DFT results

| crystal | symmetry | system | functional | density of states within about 0.4 eV of the Fermi level [states/eV per atom] |
|---|---|---|---|---|
| NbW₂AlN₄ | Pm | - | r2SCAN-L | 0.360 |
| Mg₃La₄Zn | P4/mmm | neutral Zn vacancy defect, 32 atoms/cell | r2SCAN | 0.991 |